DFT results

At the r2SCAN+rVV10 level, Ba3SbP (Cmmm, no. 65) shows an enthalpy of formation of -1.19 eV/atom. According to r2SCAN+U, Cr2P3O12 (R-3c, no. 167) has an enthalpy of formation of -2.16 eV/atom. According to r²SCAN, Sc3Mn2RhSi3 (Amm2) has an enthalpy of formation of -0.84 eV/atom. At the r2SCAN+rVV10 level, Li3TaS4 (P-43m) shows an enthalpy of formation of -1.29 eV/atom. According to r²SCAN, TiMnNa2Se4 (P2/m, no. 10) has an enthalpy of formation of -1.24 eV/atom. According to r²SCAN, TcGdSi (P4/nmm, no. 129) has an enthalpy of formation of -0.61 eV/atom. According to r²SCAN, Sc3RuGa2 (P4/mmm) has an enthalpy of formation of -0.70 eV/atom. At the r²SCAN level, MoGeSi (P4/nmm, no. 129) shows an enthalpy of formation of -0.31 eV/atom. At the r²SCAN level, NbV2Mo3 (P4/mmm) shows an enthalpy of formation of -0.10 eV/atom. According to r2SCAN+rVV10, C12H12N6O8 (P21/c, no. 14) has an enthalpy of formation of -0.42 eV/atom. According to r²SCAN, Cr2LiRb3O8 (P-3m1, no. 164) has an enthalpy of formation of -2.13 eV/atom. According to r²SCAN, CuRh9Nb2 (P4/mmm, no. 123) has an enthalpy of formation of -0.36 eV/atom. According to r2SCAN+rVV10, C10H8Er2N4O14S (C2/c, no. 15) has an enthalpy of formation of -1.20 eV/atom. According to r2SCAN+U, BaFeO2Br (C2/m) has an enthalpy of formation of -2.20 eV/atom. At the r²SCAN level, Ba5Pb3Cl (C2/m) shows an enthalpy of formation of -1.12 eV/atom. At the r²SCAN level, TcRb2ClF5 (I4mm, no. 107) shows an enthalpy of formation of -2.63 eV/atom. At the r²SCAN level, PuLiKS3 (Cmcm, no. 63) shows an enthalpy of formation of -1.72 eV/atom. At the r²SCAN level, Pt2VTi (P4/mmm, no. 123) shows an enthalpy of formation of -0.80 eV/atom. At the r2SCAN+rVV10 level, BaNaAsS3 (P21/c, no. 14) shows an enthalpy of formation of -1.32 eV/atom. At the r2SCAN+rVV10 level, PuCs2I5Cl (I4mm, no. 107) shows an enthalpy of formation of -1.61 eV/atom. At the r2SCAN+U+rVV10 level, CoCuCl3 (C2/m, no. 12) shows an enthalpy of formation of -0.78 eV/atom. At the r²SCAN level, GaCuIrNi (Pmmm, no. 47) shows an enthalpy of formation of -0.20 eV/atom. At the r²SCAN level, Nb3Ti2Ge3 (Cmcm, no. 63) shows an enthalpy of formation of -0.61 eV/atom. According to r²SCAN, AlSr2Si (P21/m, no. 11) has an enthalpy of formation of -0.41 eV/atom. According to r²SCAN, InLi (Fd-3m, no. 227) has an enthalpy of formation of -0.36 eV/atom. At the r²SCAN level, Sn6Zr5Sc5 (Amm2, no. 38) shows an enthalpy of formation of -0.67 eV/atom. According to r2SCAN+rVV10, Ca3Fr2I8 (C2/m, no. 12) has an enthalpy of formation of -1.78 eV/atom. According to r2SCAN+U, CuCdAsO5H (Pnma, no. 62) has an enthalpy of formation of -1.31 eV/atom. At the r2SCAN+rVV10 level, C7H4N2O2S2 (P21/c) shows an enthalpy of formation of -0.03 eV/atom. At the r²SCAN level, In5La4Ba (P4/mmm, no. 123) shows an enthalpy of formation of -0.61 eV/atom. According to r2SCAN+rVV10, SnSr2AsP (P21/m, no. 11) has an enthalpy of formation of -0.98 eV/atom. At the r²SCAN level, Sr2Ga3Si (P-6m2) shows an enthalpy of formation of -0.57 eV/atom.